## NbTi3Si8 (space group Pmm2), +1% uniaxial strain along [100]
DFT (PBE) results
computed band gap E_g: 0.00 eV

## In4Ga2P3As3 (space group Cm, #8)
PET-OMat-S (machine-learned potential) results
Voigt–Reuss–Hill shear modulus: 31.26 GPa
isotropic Young's modulus in the Voigt–Reuss–Hill (VRH) scheme: 79.17 GPa
Poisson's ratio (Hill): 0.266
estimated Vickers hardness (empirical correlation): 4.720 GPa
longitudinal acoustic velocity (polycrystalline average): 4.485 km/s
transverse sound velocity v_t of the polycrystalline aggregate: 2.531 km/s

## ZrTiSn2S8 (space group P2/m), +1.6% biaxial strain in the (001) plane
PBE+D3(BJ) results
mean atomic volume: 21.8 Å3/atom

## Ni3Sn2Sb2 (space group C2/m), +2% biaxial strain in the (001) plane, other dimensions held
DFT (PBE) results
density of states N(E) averaged over approximately E_F ± 0.2 eV: 0.478 states/eV per atom
strain energy per atom: 9.726 meV per atom
mean biaxial stress (tension positive): 3.890 GPa

## CsSnBrI2 perovskite (space group P4/mmm, #123), +1.5% isotropic strain within the (001) plane
GW (G0W0@LDA) results
computed band gap E_g: 1.03 eV
experiment: unstrained CsSnBrI2 (phase not stated): optical gap 1.37 eV (Tauc plot)

## GaAlSb2 (space group P-4m2, #115)
DFT (PBEsol) results
ρ_calc: 4.904 g/cm3
⟨d_NN⟩: 2.653 Å
a-axis lattice constant: 4.338 Å
unit-cell edge length c: 6.121 Å
mean Sb-site bond distance (CN = 4): 2.655 Å

## Ba2LaTaO6 (space group C2/m), +2% biaxial strain in the (001) plane
PW91 results
strain energy per atom: 6.621 meV per atom
mean biaxial stress (tension positive): 3.286 GPa

## Li8SiGeO8 (space group Amm2)
rigid-ion Morse (force field) results
mean atomic volume: 9.5 Å3/atom